Calculated properties

| Crystal | Symmetry | System | Theory | Remark | Result |
|---|---|---|---|---|---|
| Be$_4$Si$_2$O$_9$H$_2$ | Imm2 | - | r2SCAN+rVV10 | - | formation energy -2.7 eV/atom |
| Ni$_3$Li$_4$F$_{12}$ | R-3 | - | r2SCAN+U | - | density 3.82 g/cm³; energy above competing phases 38 meV/atom |
| Te2O3F2 | P-1 | - | r2SCAN+D4 | - | theoretical least direct gap 4.00 eV |
| InCuRb$_2$I$_6$ | R3 | - | r2SCAN+rVV10 | - | density 4.65 g/cm³; energy above competing phases 48 meV/atom; cohesive energy 2.64 eV/atom |
| NaEuMo2O8 | I-4m2 | - | DFT (r2SCAN) | - | magnetic moment 0.0 μB/atom |
| rhombohedral Co$_{17}$Th$_2$ | - | - | DFT (r2SCAN) | - | density 9.96 g/cm³; energy above competing phases -5 meV/atom; cohesive energy 4.91 eV/atom; states at Fermi level 1.02 per eV per atom |
| PrSeS | P21/c | - | hybrid DFT (HSE06) | 4f levels left out | theoretical least direct gap 1.46 eV |
| GaMn$_2$MgN | P4/mmm | - | DFT (r2SCAN) | - | density 5.37 g/cm³; energy above competing phases 104 meV/atom; cohesive energy 3.57 eV/atom; states at Fermi level 0.37 per eV per atom |
| TiCoLaSrO$_6$ | R-3 | - | r2SCAN+U | - | formation energy -3.0 eV/atom |
| Lu$_2$O$_2$Te | Pnma | no spin | DFT (r2SCAN) | - | volume 19 Å³/atom |
| ZnSrSi$_2$N$_4$ | P-62c | - | DFT (r2SCAN) | - | density 4.14 g/cm³; energy above competing phases 1 meV/atom; cohesive energy 5.15 eV/atom |
| EuNa$_2$O$_3$ | Cmmm | - | DFT (r2SCAN) | - | largest atomic moment 5.77 μB; magnetisation 0.67 T; size of the spin polarisation at Fermi level 100 %; lead of parallel spins over the best other order 3 meV per magnetic atom |
| VMnCa$_2$O$_6$ | P2$_1$/c | - | DFT (r2SCAN) | - | density 4.50 g/cm³; energy above competing phases 47 meV/atom; cohesive energy 5.74 eV/atom; states at Fermi level 0.26 per eV per atom |
| LiYSeS | P212121 | - | DFT (r2SCAN) | - | density 3.79 g/cm³; energy above competing phases 49 meV/atom; cohesive energy 4.79 eV/atom |
| Y$_7$Cs$_3$Se$_{12}$ | Pnnm | - | hybrid DFT (HSE06) | - | theoretical least direct gap 2.27 eV |
| beta-chromium oxyhydroxide | Pmn2$_1$ | - | r2SCAN+U | - | theoretical least direct gap 3.13 eV |